reaction CoH(PF3)4* → CoH(PF3)3* + PF3* on the Co/Si termination of CoSi(100) precovered by PF3 at 2.6 per nm², 1.56 nm² cell
functional: harmonic transition-state theory on r2SCAN+rVV10//rev-vdW-DF2
remark: the same calculation in rev-vdW-DF2 missed its lab check on clean surfaces' barriers; the energy of spin polarization is rev-vdW-DF2's; any barrier to entering the layer is left out; an earlier saddle may be higher; the slab's lower magnetic state isn't used; may be too fast, as any rise to the separated fragments isn't counted
log10 of the reactive sticking coefficient at 300 °C, neglecting site blocking by the layer: 0.0

the reaction Nb(CH3)3Cl2* → Nb(CH3)3Cl* + Cl* on Si-terminated NbSi2(10-12) precovered with 13.7 Si per nm², 1.53 nm² cell
functional: harmonic transition-state theory on rev-vdW-DF2
remark: this method missed its lab check on clean surfaces' barriers; the layer has a lower arrangement that the search missed; the barrier may be too high, as the path starts above the reactants' lowest state; may be too fast, as any rise to the separated fragments isn't counted
common logarithm of the reaction probability per molecule striking the surface from the gas at 300 °C: -6.0

the reaction Si2Cl6* → 2 SiCl3* on Ni-terminated δ-Ni2Si(100) (axes b < a < c) precovered with 1.9 PF3 per nm², 1.05 nm² cell
functional: harmonic transition-state theory on rev-vdW-DF2
remark: this method missed its lab check on clean surfaces' barriers; close to its periodic image, so may depend on the cell's size; any barrier to entering the layer is left out; only an estimate, as no saddle converged
log10 of the reactive sticking coefficient at 300 °C, neglecting site blocking by the layer: -0.8

reaction MoCp(CO)2(NO)* → MoCp(CO)(NO)* + CO* on Mo(321) precovered with 10.8 NH per nm², 1.67 nm² cell
functional: harmonic transition-state theory on r2SCAN+rVV10//rev-vdW-DF2
remark: the same calculation in rev-vdW-DF2 missed its lab check on clean surfaces' barriers; the saddle has no imaginary mode on a rigid slab; an earlier saddle may be higher; may be too fast, as any rise to the separated fragments isn't counted
log10 of the reactive sticking coefficient at 300 °C, neglecting site blocking by the layer: 0.0

the reaction AlI3* → AlI2* + I* on Al/Ni-terminated NiAl(110) precovered with 3.0 (EtCp) per nm², 1.64 nm² cell
functional: harmonic transition-state theory on RPBE//rev-vdW-DF2
remark: the saddle has no imaginary mode on a rigid slab; any barrier to entering the layer is left out; may be too fast, as any rise to the separated fragments isn't counted
log10 of the reactive sticking coefficient at 300 °C, neglecting site blocking by the layer: -15.6

RuOF4(ads) → RuOF3(ads) + F(ads) on Ru(0001) at an Al precoverage of 13.8 nm⁻², 1.02 nm² cell
functional: harmonic transition-state theory on rev-vdW-DF2
remark: this method missed its lab check on clean surfaces' barriers; may be too fast, as any rise to the separated fragments isn't counted; further bonds break past the saddle
common logarithm of the reaction probability per molecule striking the surface from the gas at 300 °C: 0.0

the reaction Ir(CH2CHCH2)(CO)3* → Ir(CO)3* + CH2CHCH2* on Ir(111) precovered with 7.4 O per nm², 1.61 nm² cell
functional: harmonic transition-state theory on r2SCAN+rVV10//rev-vdW-DF2
remark: the same calculation in rev-vdW-DF2 missed its lab check on clean surfaces' barriers; the barrier may be far too high, as the path may not begin at the reactant's lowest pose; a lower path, on which other bonds change too, may exist; may be too fast, as any rise to the separated fragments isn't counted
log10 of the reactive sticking coefficient at 300 °C, neglecting site blocking by the layer: 0.0

reaction Rh(EtCp)(cod)* → Rh(cyclo[CH2CH2CHCHCH2CHCHCH])(EtCp)* + H* on Rh(211) precovered with 7.9 NH per nm², 1.78 nm² cell, cod: 1,5-cyclooctadiene
functional: harmonic transition-state theory on RPBE//rev-vdW-DF2
remark: any barrier to entering the layer is left out; may be too fast, as any rise to the separated fragments isn't counted
log10 of the reactive sticking coefficient at 300 °C, neglecting site blocking by the layer: -22.8

the reaction SiH4* → SiH3* + H* on Si-terminated CoSi2(111) precovered with 6.3 CH2CHCH2 per nm², 1.12 nm² cell
functional: harmonic transition-state theory on rev-vdW-DF2
remark: this method missed its lab check on clean surfaces' barriers; the barrier may be too high, as the path starts above the reactants' lowest state; the surface itself rearranges; the layer rearranges into a higher form than its reference, and a lower one may exist; the search may have missed a lower arrangement of the layer; the barrier may be too low, as DFT didn't follow the whole path
log10 of the reactive sticking coefficient at 300 °C, neglecting site blocking by the layer: -20.3

formation of Al(CH3)2* and CH3* from Al(CH3)3* on the Al/Rh-terminated (110) facet of RhAl already carrying 15.8 Rh adatoms per nm², 1.01 nm² cell
functional: harmonic transition-state theory on RPBE//rev-vdW-DF2
remark: only an estimate, as no saddle converged; further bonds break past the saddle
common logarithm of the reaction probability per molecule striking the surface from the gas at 300 °C: 0.0

SiH2I2(ads) → SiHI2(ads) + H(ads) on MoSi2(112) (tetragonal, Si termination, Cl precoverage 8.1 nm⁻²), 1.24 nm² cell
functional: harmonic transition-state theory on rev-vdW-DF2
remark: this method missed its lab check on clean surfaces' barriers; the layer has a lower arrangement that the search missed; the surface itself rearranges; the layer rearranges into a higher form than its reference, and a lower one may exist; may include a further rebuilding of the surface
log10 of the reactive sticking coefficient at 300 °C, neglecting site blocking by the layer: -19.6

WOF4(ads) → WF4(ads) + O(ads) on tetragonal WSi2(112) (Si termination, Si precoverage 14.5 nm⁻²), 1.24 nm² cell
functional: harmonic transition-state theory on optB88-vdW//rev-vdW-DF2
remark: the same calculation in rev-vdW-DF2 missed its lab check on clean surfaces' barriers; the search may have missed a lower arrangement of the layer; only an estimate, as no saddle converged; may be too fast, as any rise to the separated fragments isn't counted
common logarithm of the reaction probability per molecule striking the surface from the gas at 300 °C: -1.5

the reaction Sc(Me-amd)3* → Sc(CH3NC(CH3)NCH2)(Me-amd)2* + H* on Al/Sc-terminated Al3Sc(111) precovered with 10.3 Sc per nm², 2.03 nm² cell, Me-amd: N,N'-dimethylacetamidinate
functional: harmonic transition-state theory on rev-vdW-DF2
remark: this method missed its lab check on clean surfaces' barriers; the barrier may be too high, as the path starts above the reactants' lowest state; the surface itself rearranges; may be too fast, as any rise to the separated fragments isn't counted
common logarithm of the reaction probability per molecule striking the surface from the gas at 300 °C: 0.0

the reaction AlH(CH3)2* → Al(CH3)2* + H* on Al-terminated Al3Ta(110) precovered with 8.6 CH3O per nm², 1.4 nm² cell
functional: harmonic transition-state theory on RPBE//rev-vdW-DF2
remark: the layer has a lower arrangement that the search missed; the surface itself rearranges; the layer rearranges into a higher form than its reference, and a lower one may exist; the barrier may be too low, as DFT didn't follow the whole path; any barrier to entering the layer is left out
log10 of the reactive sticking coefficient at 300 °C, neglecting site blocking by the layer: -17.9

the reaction AlI3* → AlI2* + I* on Al-terminated Al3Ti(110) precovered with 6.4 I per nm², 1.4 nm² cell
functional: harmonic transition-state theory on rev-vdW-DF2
remark: this method missed its lab check on clean surfaces' barriers; the layer has a lower arrangement that the search missed; the surface itself rearranges; the layer rearranges into a higher form than its reference, and a lower one may exist; only an estimate, as no saddle converged; may be too fast, as any rise to the separated fragments isn't counted
log10 of the reactive sticking coefficient at 300 °C, neglecting site blocking by the layer: -17.4

reaction SiH3N(CH3)2* → N(CH3)2* + SiH3* on Si-terminated PtSi(011) (axes b < a < c) precovered with 5.1 F per nm², 1.58 nm² cell
functional: harmonic transition-state theory on r2SCAN+rVV10//rev-vdW-DF2
remark: the same calculation in rev-vdW-DF2 missed its lab check on clean surfaces' barriers; the surface itself rearranges; the layer rearranges into a higher form than its reference, and a lower one may exist; any barrier to entering the layer is left out; may be too fast, as any rise to the separated fragments isn't counted
log10 of the reactive sticking coefficient at 300 °C, neglecting site blocking by the layer: -7.5